Calculated properties

Q: What does B3LYP-D4/C-PCM give for the second transition state in the aqueous cleavage of the Zr-O bond of ZrF3-OZr(OH)3 (a cluster model of ZrO2) by HF with H3O⁺ (3 further explicit waters, etchant at 1 mol/L, its parts already together, a path on which the metal first binds the new group; at this point: 2 H transfers)?
A: The Zr-O distance (bond to the leaving group) is 2.300 Å and the magnitude of the imaginary frequency is 683 cm-1.

Task: estimate the ωB97X-D3(BJ) result for gaseous ZrO2⁻ (doublet, anion of: zirconium dioxide).
Answer: Zr-O distance (center to ligand) 1.799 Å and O-Zr-O angle 111 degrees

Q: What does ωB97X-D3(BJ) give for gaseous Zr(OEt)3 (name: triethoxozirconium)?
A: The Zr-O distance (center to ligand) is 1.931 Å, the smallest O-Zr-O angle is 119 degrees and the largest O-Zr-O angle is 120 degrees.

Task: estimate the ωB97X-D3(BJ) result for gaseous Zr(OH)⁻ (triplet, anion of: hydroxozirconium).
Answer: Zr-O distance 1.991 Å

Task: estimate the B3LYP-D4/C-PCM result for the second transition state in the aqueous cleavage of the Zr-O bond of Zr(OH)3-OSi(OH)3 (a cluster model of a silicate of Zr) by HF with H3O⁺ (3 further explicit waters, etchant at 1 mol/L, its parts already together, a path on which the metal first binds the new group; at this point: 2 H transfers).
Answer: Zr-O distance (bond to the leaving group) 2.220 Å and magnitude of the imaginary frequency 709 cm-1

Q: What does B3LYP-D4/C-PCM give for the first intermediate in the aqueous cleavage of the Zr-O bond of Zr(OH)3-OSi(OH)3 (a cluster model of a silicate of Zr) by HF with H3O⁺ (3 further explicit waters, etchant at 1 mol/L, its parts already together, a path on which the metal first binds the new group; at this point: with the bond whole and a new group other than water on the metal)?
A: The Zr-O distance (bond to the leaving group) is 1.993 Å, the Zr-F distance (new bond) is 1.982 Å and the angle between the new bond and the bond to the leaving group is 97 degrees.

Task: estimate the B3LYP-D4/C-PCM result for the second intermediate in the aqueous cleavage of the Zr-O bond of Zr(OH)3-OZr(OH)3 (a cluster model of ZrO2) by HF2⁻ with NH4⁺ (3 further explicit waters, etchant at 1 mol/L, its parts already together, a path on which the metal first binds the new group; at this point: with the bond whole and a new group other than water on the metal).
Answer: Zr-O distance (bond to the leaving group) 2.154 Å, Zr-F distance (new bond) 2.002 Å and angle between the new bond and the bond to the leaving group 93 degrees

Task: estimate the B3LYP-D4/C-PCM result for the second intermediate in the aqueous cleavage of the Zr-O bond of Zr(OH)3-OSi(OH)3 (a cluster model of a silicate of Zr) by F⁻ (3 further explicit waters, etchant at 1 mol/L, a path on which the metal first binds the new group; at this point: with the bond whole and a new group other than water on the metal).
Answer: Zr-O distance (bond to the leaving group) 2.409 Å, Zr-F distance (new bond) 2.032 Å and angle between the new bond and the bond to the leaving group 84 degrees

Task: estimate the B3LYP-D4/C-PCM result for the second intermediate (Int2) for HF2⁻ attack on ZrF3-OZr(OH)3 (a cluster representing ZrO2) leading to Zr–O bond rupture in water (3 further explicit waters, etchant at 1 mol/L, a path on which the metal first binds the new group; at this point: with the bond whole and a new group other than water on the metal).
Answer: Zr-O distance (bond to the leaving group) 2.040 Å

Task: estimate the ωB97X-D3(BJ) result for gaseous Zr(OH)3 (name: trihydroxozirconium).
Answer: Zr-O distance (center to ligand) 1.936 Å and O-Zr-O angle 120 degrees

Q: What does B3LYP-D4/C-PCM give for the first transition state in the aqueous cleavage of the Zr-O bond of Zr(OH)2F-OZr(OH)3 (a cluster model of ZrO2) by HF with H3O⁺ (3 further explicit waters, etchant at 1 mol/L, its parts already together, a path on which the metal first binds the new group; at this point: Zr-F forms)?
A: The Zr-O distance (bond to the leaving group) is 2.000 Å, the magnitude of the imaginary frequency is 96 cm-1, the Zr-F distance (forming bond) is 3.009 Å and the angle between the forming bond and the bond to the leaving group is 73 degrees.

Task: estimate the B3LYP-D4/C-PCM result for the first transition state in the aqueous cleavage of the Zr-O bond of Zr(OH)2F-OZr(OH)3 (a cluster model of ZrO2) by HF (3 further explicit waters, etchant at 1 mol/L, a path on which the metal first binds the new group; at this point: Zr-F forms and H transfer).
Answer: Zr-O distance (bond to the leaving group) 2.346 Å, magnitude of the imaginary frequency 148 cm-1, Zr-F distance (forming bond) 2.572 Å and angle between the forming bond and the bond to the leaving group 56 degrees

Task: estimate the ωB97X-D3(BJ) result for the gas-phase reaction ZrCl4 + H2O2 → Zr(OOH)Cl3 + HCl.
Answer: Zr-O distance (new bond in the first product) 1.99 Å, Zr-O Mayer bond order (new bond in the first product) 1.21, Hirshfeld charge on the Zr in the first product 0.65 e, H-Cl distance (new bond in the second product) 1.28 Å and H-Cl Mayer bond order (new bond in the second product) 0.99

Q: What does ωB97X-D3(BJ) give for the gas-phase reaction Zr(N(CH3)2)4 + HOSiH2OSiH2OH → Zr(OSiH2OSiH2OH)(N(CH3)2)3 + HN(CH3)2 (second reactant: a molecular model of a pair of neighbouring silanols; surface modeled: silica) (remark: a species has a lower, rearranged form)?
A: The Zr-O distance (new bond in the first product) is 1.99 Å, the Zr-O Mayer bond order (new bond in the first product) is 0.79, the H-O distance (new bond in the first product) is 0.98 Å, the H-O Mayer bond order (new bond in the first product) is 0.86 and the Hirshfeld charge on the Zr in the first product is 0.72 e.

Task: estimate the B3LYP-D4/C-PCM result for the second TS in the aqueous Zr-O bond-breaking reaction between NH3 and the Zr(OH)3-OZr(OH)3 cluster model of ZrO2 (3 further explicit waters, etchant at 1 mol/L, a path on which the metal first binds the new group; at this point: Zr-O breaks).
Answer: Zr-O distance (bond to the leaving group) 3.139 Å and magnitude of the imaginary frequency 95 cm-1

Q: What does ωB97X-D3(BJ) give for gaseous ZrOBr2 (name: dibromooxozirconium)?
A: The Zr-O distance is 1.717 Å, the Zr-Br distance (center to ligand) is 2.521 Å, the Br-Zr-Br angle is 127 degrees and the Br-Zr-O angle is 115 degrees.